Calculated properties

SiO$_{2}$(101) surface (α-cristobalite) bearing 4.9 OH/nm² as single silanols, reaction O-SiHMe(OEt)* + O3 → O-SiMe(OEt)(OOOH)* (oxidant's insertion; following O-H* + SiHMe(OEt)2 → O-SiHMe(OEt)* + EtOH; the grafted Si is bonded to one O of the surface), 1.63 nm² cell
functional: RPBE//r²SCAN+rVV10
remark: not checked against measurements; one determinant describes ozone poorly
activation energy from the adsorbed state: 0.02 eV
transition state energy with respect to the isolated reactants: 0.24 eV
activation energy of the reverse reaction: 3.08 eV
ΔE‡_overall, largest rise from any state to a subsequent one: 0.24 eV

clean (2×2)-reconstructed AlN(0001) with aluminum adatoms, reaction AlCl3(g) → AlCl2* + Cl* (dissociative adsorption; AlCl2 goes to the Al adatom and Cl to the Al rest atom) at an adatom and the nearest rest atom (bare Al and bare Al), 1.00 nm² cell
functional: HSE06-D3(BJ)//r²SCAN+rVV10
remark: r2SCAN+rVV10 missed its lab check on barriers; a barrierless path may exist; a lower path may exist; one fragment hasn't reached its own site; the saddle may be that of another motion
activation energy from the adsorbed state: 0.81 eV
transition state energy with respect to the isolated reactants: -2.89 eV

clean (10$\bar{1}$0) surface of GaN, reaction Ga(CH3)3(g) → Ga(CH3)2* + CH3* (dissociative adsorption; Ga(CH3)2 goes to the N atom and CH3 to the B atom) at two bonded surface atoms (bare B and bare N), 1.32 nm² cell
functional: r²SCAN+rVV10
remark: this method missed its lab check on barriers
activation energy from the adsorbed state: 0.87 eV
transition state energy with respect to the isolated reactants: -0.58 eV
activation energy of the reverse reaction: 0.63 eV

fluorinated wurtzite ZnO(0001), with 5.6 bridging F per nm², etch step *ZnF + HF(g) → *ZnF-F + H (on 1 O), where F is shared with Zn and Zn (HF splitting its H-F bond), at a site with one Zn that starts bonded to O at 1.93, O at 1.93, O at 1.94 and F at 2.07 Å, 1.08 nm² cell
functional: rev-vdW-DF2//r²SCAN+rVV10
remark: not checked against measurements; a barrierless path may exist; the polar slab has an unscreened field
activation energy from the adsorbed state: 1.27 eV
barrier height relative to the separated reactants: 0.36 eV
reverse barrier height: 0.50 eV

bare β-Si$_{3}$N$_{4}$(10$\bar{1}$0) slab, etch step HF(g) → F (on 1 Si) + H (on 1 N), with the surface's N-Si parted (HF splitting its H-F bond, starting over Si and N), 1.32 nm² cell
functional: RPBE//r²SCAN+rVV10
remark: not checked against measurements
activation energy from the adsorbed state: 0.10 eV
barrier height relative to the separated reactants: -0.21 eV
reverse barrier height: 2.05 eV

otherwise Cl-terminated Ge(001)-(2×1), reaction Br* + H* → HBr(g) (recombinative desorption) at the two atoms of one dimer (Ge-Br and Ge-H), 2.56 nm² cell
functional: HSE06-D3(BJ)//r²SCAN+rVV10 with a ωB97M-V cluster correction
remark: r2SCAN+rVV10 missed its lab check on barriers
forward activation energy: 1.74 eV
reverse reaction barrier relative to the adsorbed product state: 0.21 eV
overall kinetic barrier for reaction and desorption (largest cumulative climb between any state and a later one): 2.19 eV

clean (110) surface of InAs, reaction NH3 → NH2* + H* (dissociative adsorption), 1.57 nm² cell
functional: r²SCAN+rVV10
remark: this method missed its lab check on barriers
activation energy from the adsorbed state: 2.14 eV
transition state energy with respect to the isolated reactants: 0.98 eV
activation energy of the reverse reaction: 0.44 eV

c(4×4)β reconstruction of clean GaAs(001), reaction GeH4(g) → GeH3* + H* (dissociative adsorption) at the two atoms of one dimer (bare As and bare As), the dimer is the middle one of its block, 1.28 nm² cell
functional: RPBE//r²SCAN+rVV10
remark: r2SCAN+rVV10 missed its lab check on barriers
activation energy from the adsorbed state: 1.61 eV
transition state energy with respect to the isolated reactants: 1.79 eV
ΔE‡_overall, largest rise from any state to a subsequent one: 1.79 eV

hydroxylated rutile SnO$_{2}$(110) with 4.7 on-top OH and 4.7 bridging OH per square nanometre, reaction O-H* + Ga(NMe2)3 → O-Ga(NMe2)2* + HNMe2 (first ligand exchange), 1.29 nm² cell
functional: r²SCAN+rVV10
remark: this method missed its lab check on barriers; no saddle was found; sensitive to the slab's thickness; the barrier from the intact adsorbed state is unknown
activation energy relative to the initial point of the path: 0.00 eV

clean Si(111)-2×2 with adatoms, reaction GeH3SiH3(g) → GeH2SiH3* + H* (dissociative adsorption; GeH2SiH3 goes to the Si adatom and H to the Si rest atom) at an adatom and the nearest rest atom (bare Si and bare Si), 1.54 nm² cell
functional: RPBE//r²SCAN+rVV10
remark: r2SCAN+rVV10 missed its lab check on barriers
activation energy from the adsorbed state: 0.39 eV
transition state energy with respect to the isolated reactants: 0.56 eV
activation energy of the reverse reaction: 2.06 eV
ΔE‡_overall, largest rise from any state to a subsequent one: 0.56 eV

non-crystalline Al$_{2}$SiO$_{5}$, reaction Al-O + HCl → Al-Cl + H-O of one molecule with one Al-O bond, at the bond with the lowest transition state found
functional: r²SCAN+rVV10
remark: barely checked against measurements; a learned potential made the glass; probably about 0.2 eV too low, to judge by coupled cluster on molecules; the search is unsure in glasses with a metal; the molecule may have easier ways to react
transition-state energy above the molecule's lowest state beside the bond: 0.35 eV

θ-TaN(0001) with 1 ML NH on the bulk-continuation N sites, reaction N-Ta(NtBu)(NEt2)2* + NH2 → N-Ta(NtBu)(NEt2)(NEtCHMe)* + NH3 (hydrogen abstraction by a radical; following N-H* + Ta(NtBu)(NEt2)3 → N-Ta(NtBu)(NEt2)2* + HNEt2; the grafted Ta is bonded to one N of the surface), 0.89 nm² cell
functional: RPBE//r²SCAN+rVV10
remark: not checked against measurements; its electronic state is in doubt
activation energy from the adsorbed state: 0.14 eV
reverse reaction barrier relative to the adsorbed product state: 1.10 eV